According to DFT-r2SCAN, Cu2SF [Imma] has an electrons per atom (filled shells, Cu 3d) of 9.6, a band centre from the Fermi level (filled shells, Cu 3d) of -2.20 eV, an electrons per atom (filled shells, S 3p) of 4.8, a band centre from the Fermi level (filled shells, S 3p) of -4.43 eV, an electrons per atom (filled shells, F 2p) of 5.7 and a band centre from the Fermi level (filled shells, F 2p) of -5.02 eV.

According to DFT-r2SCAN, Y2MgIr [P4/mmm] has an electrons per atom (filled shells, Y 4d) of 2.2, a band centre from the Fermi level (filled shells, Y 4d) of -2.13 eV, an electrons per atom (filled shells, Ir 5d) of 8.1 and a band centre from the Fermi level (filled shells, Ir 5d) of -2.61 eV.